Simulation summary

compound	space group	method	magnetic moment per atom [μB/atom]
monoclinic magnesium indium selenide	P2₁/m, No. 11	r²SCAN	0.00
CuSiO2F2	Cmcm	r²SCAN+rVV10	0.00
orthorhombic MgZr₂N₃	Immm, No. 71	r²SCAN	0.00
tetragonal TlTe₃	P4/mbm, No. 127	r²SCAN+rVV10	0.00
cubic MoSCl	F4̄3m, No. 216	r²SCAN	0.00
monoclinic scandium bromide	C2/c, No. 15	r²SCAN+rVV10	0.00
Cr2O5	C2/c	r²SCAN	0.29
monoclinic Rb₂Nb₃Cl₉	C2/m, No. 12	r²SCAN+rVV10	0.00
tetragonal YRe₄B₄	P4₂/nmc, No. 137	r²SCAN	0.00
orthorhombic BaLaCuS₃	Cmcm, No. 63	r²SCAN+rVV10	0.00
rhombohedral ordered NiTe₀.₂₅S₁.₇₅	R3, No. 146	r²SCAN	0.00
cubic antiperovskite Ca₃AuN	-	r²SCAN	0.00
Mg2SiS4	I-42m	r²SCANh	0.00
trigonal BaCdZnP₂	P3m1, No. 156	r²SCAN+rVV10	0.00
rhombohedral cesium hexafluorophosphate	R3̄, No. 148	r²SCAN	0.00
orthorhombic Y₅Ni₂Te₂	Cmcm, No. 63	PBE	0.00
Be2C	Fm-3m	r²SCAN+rVV10	0.00
hexagonal ordered In₀.₅Ga₀.₅Te	P6̄m2, No. 187	r²SCAN	0.00
monoclinic Li₂Co₂GeO₅	Cc, No. 9	r²SCAN+U	0.00
hexagonal Mn₆NiSb₆	P6̄2m, No. 189	r²SCAN	1.70
monoclinic NaFe₂F₇	C2/c, No. 15	r²SCAN+U	0.00
cubic RaReO₃	Pm3̄m, No. 221	r²SCAN	0.00
orthorhombic MnGeF₈	Imm2, No. 44	r²SCAN	0.00
hexagonal Ti₂AsO	P6₃/mmc, No. 194	PBE	0.00
hexagonal YCoNi₄	P6/mmm, No. 191	r²SCAN	0.54
Rb2Mn3Te4	Ibam	r²SCAN	0.00
monoclinic PbGeS₃	P2₁/c, No. 14	r²SCAN	0.00
tetragonal RbMnPdF₆	I4̄m2, No. 119	r²SCAN	0.00
trigonal PbSi₂O₆	P3̄1m, No. 162	HSEsol	0.00
orthorhombic Ba₂Sr₂BiBr₅	Immm, No. 71	r²SCAN+rVV10	0.00
tetragonal Rb₂InBr₅	I4mm, No. 107	HSEsol	0.00
tetragonal TiSi₂O₆	I4/mmm, No. 139	r²SCAN	0.00